Simulation summary

ordered Cd₀.₂₅Mg₀.₇₅Te in Pmm2; mBJ; directional harmonic mean hole mass ⟨1/m_h*⟩⁻¹: 0.573 m0; median of the energy distribution of optical transitions: 5.545 eV
C₄H₄BI₃N₂ in P-1; r²SCAN+rVV10 (remark: doubtful); directional harmonic mean hole mass ⟨1/m_h*⟩⁻¹: 1.531 m0
Li₁₀SnP₂S₁₂ in P4₂mc; r2SCAN; directional harmonic mean hole mass ⟨1/m_h*⟩⁻¹: 2.828 m0
Na2CdSiSeS3 in Cmm2; PBEsol; directional harmonic mean hole mass ⟨1/m_h*⟩⁻¹: 0.942 m0; ΔE vs. Cm order: 1.156 meV/atom
Sc₂GaF₉ in P-3m1, -2.4% uniaxial strain along [0001]; r2SCAN (remark: doubtful); directional harmonic mean hole mass ⟨1/m_h*⟩⁻¹: 3.167 m0
In4S2Se3Te in Pm; r²SCAN+D3(BJ) (remark: doubtful: the gap is so narrow that the bands may be inverted); directional harmonic mean hole mass ⟨1/m_h*⟩⁻¹: 0.470 m0
YbIn₂O₄ in C2/m; r2SCAN; directional harmonic mean hole mass ⟨1/m_h*⟩⁻¹: 1.675 m0
ordered MgSnTe₀.₂₅S₀.₂₅Se₁.₅ in Cm; PBEsol; directional harmonic mean hole mass ⟨1/m_h*⟩⁻¹: 0.504 m0